DFT results

| crystal | symmetry | case | functional | remark | ΔE_sub [eV] |
|---|---|---|---|---|---|
| CdZn₅S₆ | #156 | Br-on-S substitution (BrS) (site 1 of 6), 1 in 18 | vdW-DF-cx | doubtful: it includes the strain energy of another functional's geometry | 1.77 |
| InGaMgO4 | R3m | Sn substituting for In, 1 in 4 | r2SCAN | - | 1.39 |
| Sc₆In₂CN | #225 | Ga-on-In substitution (GaIn), 1 in 8 | PET-MAD-S 1.6 (machine-learned potential) | - | 0.04 |
| Sr3Hf2TaO9 | P4/mmm | Cl substituting for O (site 2 of 4), 1 in 18 | PBEsol | - | 4.86 |
| mitrofanovite Pt₃Te₄ | #166 | P-on-Te substitution (PTe) (site 2 of 2), 1 in 16 | PBE+D3(BJ) | - | 0.73 |
| rutile (titanium(IV) oxide) | - | Bi-on-Ti substitution (BiTi), 1 in 8 | PET-OMat-S (machine-learned potential) | - | 6.82 |
| TaTi₃Si₄ | #47 | W-on-Ta substitution (WTa), 1 in 4 | PBE | - | 0.64 |
| TiMoN₂ | #12 | vanadium-on-Mo substitution (site 3 of 3), 1 in 8 | PBEsol | - | -1.03 |
| titanium(III) nitride | - | Cl-on-N substitution (ClN), 1 in 16 | WC | doubtful: it includes the strain energy of another functional's geometry | 4.18 |
| BaCu2As2 | I4/mmm | Pd substituting for Cu, 1 in 10 | PET-OMAD-S (machine-learned potential) | - | -0.59 |
| ordered W₀.₅Mo₀.₅S₂ | #187 | Bi-on-W substitution (BiW), 1 in 4 | PBE+D3(BJ) | - | 6.26 |
| ordered Sn₀.₂₅Si₀.₇₅O₂ | #65 | F-on-O substitution (FO) (next to 3 Si), 1 in 32 | SevenNet-0 (machine-learned potential) | - | -0.39 |
| titanium monosilicide | #65 | Zr-on-Ti substitution (ZrTi), under +1.2% of biaxial strain in the (100) plane, 1 in 16 | PET-OMat-S (machine-learned potential) | - | 0.21 |
| barium metatitanate | #35 | Cl-on-O substitution (ClO) (6-fold site), under +2.4% of biaxial strain in the (110) plane, 1 in 18 | PBE | - | 3.04 |
| TiNbRu₄Al₂ | #123 | Si-on-Al substitution (SiAl) (site 1 of 2), 1 in 8 | r2SCAN | - | -0.42 |
| alpha-elemental tantalum | - | Mn substitutional (MnTa), 1 in 32 | PBE | doubtful | 0.00 |